MACE-MPA-0 (machine-learned potential) predicts that orthorhombic Hf3SnO8 (space group I212121) has a relative energy E_rel (reference: C222 ordering) of -0.319 meV atom⁻¹.